formula & space group & theory & volume [Å³ per atom] \\
\hline
LaAu$_2$Al$_3$ & No. 191 & DFT (r2SCAN) & 19.7 \\